Computed values

| crystal | space group | theory | remark | energy of mixing from Li3TlTe3 and Na3TlTe3 in the Pm-3m structure [meV/atom] |
|---|---|---|---|---|
| NaLi2TlTe3 | P4/mmm | MACE-MPA-0 (machine-learned potential) | doubtful: the cell and its end members may not have kept one structure | 4.767 |